Pd$_8$Au$_2$P in Immm was studied in r²SCAN, where its interband ε$_2$ at 3 eV equals 11 and its interband ε$_2$ at 5 eV equals 5.5.
Cu$_2$SbF$_8$ in C2/m was studied in r²SCAN, where its enthalpy of formation equals -2.0 eV per atom.